[r2SCAN meta-GGA] ScZr2N3 (Immm), (103) surface: adsorption energy of whole H2 in r2SCAN = -0.11 eV
[r2SCAN+rVV10] Sc5O2 (C2/c): shear modulus = 66 GPa, Young's modulus = 164 GPa